Calculated properties

compound & space group & system & functional & remark & result \\
\hline
amorphous Ga-Zn-O with Ga:Zn = 1:5 & - & Zn atom (with a share of the trapped electrons; neighbours O at 1.92, 1.96 and 2.31 Å; nearest metal Ga at 2.60 Å; 1.61 Å from the defect) at an O vacancy (charge 0; the missing O was bonded to 1 Ga and 2 Zn; nearest metals Ga at 1.6 Å, Zn at 1.6 Å, Zn at 1.7 Å, Zn at 3.2 Å and Ga at 3.3 Å) & LAK ΔSCF on r2SCAN geometries & not checked against measurements; a learned potential made the glass & zinc 2p core-level binding energy minus its mean value in the film without defects 0.41 eV \\
6.25 cat.% Sn-doped tetragonal ZrO2 (P42/nmc) with 1.56% uncompensated O vacancies per O site & - & fully relaxed Zr30Sn2O63 supercell, one special quasi-random structure & r2SCAN+rVV10 & - & Born effective charge Z* of Sn (average) 3.83 e; Born effective charge Z* of Zr (average) 5.44 e; Born effective charge Z* of O (average) -2.71 e \\
the Σ65 (740)[001] symmetric tilt grain boundary in fcc Rh & - & - & LAK + Landauer transport & the same calculation in r2SCAN missed its lab check & area-specific resistance 0.353 fΩ m²; mean electron reflectance 45.6 %; area-normalized Landauer conductance 1.291 ×10¹⁵ S/m² \\
a free-standing (101) film of 7 cation layers cut from polar orthorhombic (Pca21) Hf0.5Zr0.5O2 & - & polar axis c, Hf and Zr in alternate planes, bare & HSE06 on r2SCAN+rVV10 geometries & not checked against measurements; includes the effect of the field from its faces' net charge & surface excess energy per unit area relative to the parent crystal, averaged over both sides 1.777 J m-2; energy measured from that of the bulk P21/c monoclinic structure 649.5 meV per cation \\
PtAl & P213 & free-standing [110] nanowire (d = 0.46 nm), 8 atoms per unit cell, composition Al4Pt4, T = 300 K, transport along the wire axis & RPBE on rescaled r2SCAN geometries & not checked against measurements; partly reconstructed from the ideal cut & ballistic Landauer conductance at μ − EF = -0.2 eV 2.52 G₀; ballistic Landauer conductance at μ − EF = -0.1 eV 0.331 G₀; ballistic Landauer conductance at μ − EF = +0.1 eV 0.378 G₀; ballistic Landauer conductance at μ − EF = +0.2 eV 1.82 G₀ \\
the aqueous cleavage of the Si-Cl bond of SiH2(SiH3)-Cl (a cluster model of silicon after a halogen's etch) by water & - & 3 further explicit waters, in pure water, associative path & LC-ωPBE-D3(BJ)/SMD//B3LYP-D4 & this method missed its lab check; the change with temperature is unreliable; rough, as its top isn't a saddle & per-bond log10 TST rate (rate in s⁻¹) in water alone at T = 80 °C 8.3; per-bond log10 TST rate (rate in s⁻¹) in water alone at T = 160 °C 7.8 \\
bare monoclinic-phase HfO2 (001) substrate & - & intact adsorbed aniline, at a coverage of 0.95/nm² & r2SCAN on r2SCAN+rVV10 geometries & the surface is metastable, as it has a lower form & vacuum-level shift upon adsorption (vs. the adsorbate-free surface) -0.80 eV \\
the reaction CH3CHI* → CH3CH* + I* on Cu(111) & - & - & harmonic transition-state theory on rev-vdW-DF2 & this method missed its lab check on barriers & log10(k1/s⁻¹), forward step, T = 200 °C 12.0; log10(k1/s⁻¹), forward step, T = 300 °C 12.2; log10(k1/s⁻¹), forward step, T = 400 °C 12.3; log10(k_rev/s⁻¹) at 300 °C, per site at unit coverages 5.3 \\